Calculated properties

LDA gives Hf2W2N5 (C2/m) a shortest distance from N to its first shell of neighbours of 2.001 Å and a longest distance from N to its first shell of neighbours of 2.221 Å.